First-principles data

compound	space group	system	functional	remark	result
MoO3	Pc	holes	r²SCAN+SOC	-	S (900 K, doping 1e+18 cm⁻³) 887 uV/K; S (900 K, doping 1e+19 cm⁻³) 688 uV/K; S (900 K, doping 1e+20 cm⁻³) 490 uV/K; S (900 K, doping 1e+21 cm⁻³) 295 uV/K
Ca2MoO5	C2	hole carriers	r²SCAN+SOC	-	S (600 K, doping 1e+18 cm⁻³) 773 uV/K; S (600 K, doping 1e+19 cm⁻³) 575 uV/K; S (600 K, doping 1e+20 cm⁻³) 378 uV/K; S (600 K, doping 1e+21 cm⁻³) 185 uV/K
AgAlS2 (silver aluminum disulfide)	R-3m	conduction-band electrons	HSE06+SOC	-	S (600 K, doping 1e+18 cm⁻³) -590 uV/K; S (600 K, doping 1e+19 cm⁻³) -392 uV/K; S (600 K, doping 1e+20 cm⁻³) -203 uV/K; S (600 K, doping 1e+21 cm⁻³) -68 uV/K
Bi4InSe7	P-3m1	-	PBEsol+SOC	-	maximum phonon energy 21 meV
coesite (SiO2)	C2/c	electrons	HSE06+SOC	-	S (600 K, doping 1e+18 cm⁻³) -486 uV/K; S (600 K, doping 1e+19 cm⁻³) -291 uV/K; S (600 K, doping 1e+20 cm⁻³) -119 uV/K
Bi2Co2NbSc	Pmn2_1	-	HSE06+SOC	-	carrier concentration n = p in the undoped material at 600 K 8.9e+15 cm^-3; carrier concentration n = p in the undoped material at 900 K 4.9e+17 cm^-3
GeP4SiZn2	I-4	-	DFT-r2SCAN	-	elastic stiffness constant C16 0.6 GPa
YbClF	P4/nmm	-	r²SCAN+SOC	The undoped crystal's own electrons and holes change the coefficient by 10 μV/K or more up to 10¹⁹ per cm³ at 300 K, up to 10²¹ at 600 K and up to 10²¹ at 900 K, and the second set's often at heavier doping and lower temperature too. Those values, of which some even have their sign reversed, hang on the gap, and on giving electrons and holes the same relaxation time. r2SCAN usually makes a gap too narrow. HSE06 gives these bands a gap of 2.61 eV; The holes are so heavy that they may hop rather than move in bands, which the calculation assumes	thermoelectric power of the undoped crystal at 600 K -329 uV/K; thermoelectric power of the undoped crystal at 900 K -226 uV/K
RuSi2	Cmce	-	DFT-r2SCAN	-	lattice vibrational free energy at 50 K 56 meV atom⁻¹; lattice vibrational free energy at 100 K 55 meV atom⁻¹; lattice vibrational free energy at 200 K 47 meV atom⁻¹; lattice vibrational free energy at 298 K 31 meV atom⁻¹; lattice vibrational free energy at 600 K -57 meV atom⁻¹; lattice vibrational free energy at 1000 K -231 meV atom⁻¹
Al2BiSb	I-42d	-	r²SCAN+SOC	The undoped crystal's own electrons and holes change the coefficient by 10 μV/K or more up to 10¹⁸ per cm³ at 900 K, and the second set's often at heavier doping and lower temperature too. Those values hang on the gap, and on giving electrons and holes the same relaxation time. r2SCAN usually makes a gap too narrow. HSE06 gives these bands a gap of 0.86 eV	carrier concentration n = p in the undoped material at 600 K 1.2e+16 cm^-3; carrier concentration n = p in the undoped material at 900 K 3.9e+17 cm^-3
CaO8Zn7	P3m1	-	DFT-r2SCAN	-	high-frequency edge of the phonon DOS 591 cm⁻¹; highest zone-center longitudinal optical phonon frequency 586 cm⁻¹; mean vibrational frequency 313 cm⁻¹; Debye temperature from the mean phonon frequency 601 K; max. phononic bandgap width 70 cm⁻¹; zero-point energy correction 58.3 meV atom⁻¹
B4CuO10Sc2	P2_1/c	-	DFT-r2SCAN	-	mean on-site force constant Φ_ii of Cu 241 N/m; mean on-site force constant Φ_ii of Sc 228 N/m; mean on-site force constant Φ_ii of B 490 N/m; mean on-site force constant Φ_ii of O 359 N/m
ilmenite-type potassium metaantimonate	-	-	DFT-r2SCAN	-	specific heat capacity at constant volume c_V (T = 298 K) 0.459 J/(g K)
orthorhombic antiperovskite Ca3GeO	Pnma	Ge 3d level, reference: germanium, in space group 227	DFT-r2SCAN	-	binding energy below the valence band edge 28.14 eV; XPS binding energy shift -1.22 eV; core-level shift in the initial-state approximation -1.32 eV; final-state screening contribution to the chemical shift 0.10 eV
Al2HgS4	I-4	-	DFT-r2SCAN	-	high-frequency edge of the phonon DOS 494 cm⁻¹; highest zone-center longitudinal optical phonon frequency 494 cm⁻¹; mean vibrational frequency 249 cm⁻¹; Debye temperature from the mean phonon frequency 477 K; max. phononic bandgap width 25 cm⁻¹; zero-point energy correction 46.3 meV atom⁻¹
inverse spinel magnesium orthostannate	Imma	-	DFT-r2SCAN	-	pressure shift rate of the highest-frequency vibrational mode 5.1 cm-1/GPa; mode Grüneisen parameter of the highest-frequency phonon 1.13; minimum Grüneisen coefficient of vibrational modes with wavenumbers of at least 50 cm-1 -0.5; volumetric elastic modulus 146 GPa